First-principles data

Compound & Space group & System & Theory & Remark & Result \\
\hline
Sr3Al2Sn2 & Immm, no. 71 & conduction-band electrons & HSE06 + spin-orbit coupling & - & thermopower at 600 K for a doping level of 1e+18 cm⁻³ -4 uV/K; thermopower at 600 K for a doping level of 1e+19 cm⁻³ -4 uV/K; thermopower at 600 K for a doping level of 1e+20 cm⁻³ -4 uV/K; thermopower at 600 K for a doping level of 1e+21 cm⁻³ -1 uV/K \\
CdIn2SnAs4 & I-42m, no. 121 & - & r2SCAN + spin-orbit coupling & The undoped crystal's own electrons and holes change the coefficient by 10 μV/K or more up to 10¹⁹ per cm³ at 300 K, up to 10¹⁹ at 600 K and up to 10²⁰ at 900 K, and the second set's often at heavier doping and lower temperature too. Those values, of which some even have their sign reversed, hang on the gap, and on giving electrons and holes the same relaxation time. r2SCAN usually makes a gap too narrow. HSE06 gives these bands a gap of 0.30 eV & intrinsic a-axis thermopower at room temperature -74 uV/K; intrinsic a-axis thermopower at 600 K -69 uV/K; intrinsic a-axis thermopower at 900 K -63 uV/K; undoped c-axis Seebeck coefficient at room temperature -78 uV/K; undoped c-axis Seebeck coefficient at 600 K -67 uV/K; undoped c-axis Seebeck coefficient at 900 K -61 uV/K \\
CaAgTaS4 & Cmcm, no. 63 & absolute temperature 300 K & r2SCAN+rVV10 & - & size of cubic forces relative to harmonic forces in per cent for classical thermal motion 20; % of heat-carrying phonon scattering from 4ph processes 22; off-diagonal contribution to lattice thermal conductivity in percent 26 \\
BaSeF & C2/m & - & r2SCAN and r2SCAN+rVV10 & - & εs 9.5 \\
Cd3Te2S & P3m1 & electrons & HSE06 + spin-orbit coupling & - & thermopower at 600 K for a doping level of 1e+18 cm⁻³ -326 uV/K; thermopower at 600 K for a doping level of 1e+19 cm⁻³ -150 uV/K; thermopower at 600 K for a doping level of 1e+20 cm⁻³ -50 uV/K \\
CrBr3 & R-3, no. 148 & absolute temperature 300 K & r2SCAN+U+rVV10 & - & size of cubic forces relative to harmonic forces in per cent for classical thermal motion 17; % of heat-carrying phonon scattering from 4ph processes 8; off-diagonal contribution to lattice thermal conductivity in percent 2 \\
Si(SeO3)2 & P21/c, no. 14 & - & r2SCAN & - & frequency of the strongest IR mode 717 cm⁻¹; integrated intensity of the strongest infrared absorption band 1198 km/mol; summed IR intensity ΣI_IR 6939 km/mol; highest polar longitudinal optical phonon frequency 888 cm⁻¹ \\
clinopyroxene CaCoGe2O6 & - & absolute temperature 300 K & r2SCAN+U & - & frequency at which the normalised accumulated lattice thermal conductivity reaches 50% 68 cm⁻¹; frequency at which the normalised accumulated lattice thermal conductivity reaches 90% 196 cm⁻¹ \\